Calculated properties

hexagonal TiNbS<sub>4</sub> (P-6m2, No. 187), neutral niobium vacancy defect, 24-site supercell by GFN1-xTB (tight binding) (remark: doubtful: it relaxed to a cell whose proportions differ from the given one's by over 8%) -> density of states within about 0.4 eV of the Fermi level 0.888 states/eV per atom
HgSb2O6 (P-31m), Si substituting for Sb, 1 in 6 by PBE+D4 (remark: doubtful: it includes the strain energy of another functional's geometry) -> substitution energy -2.64 eV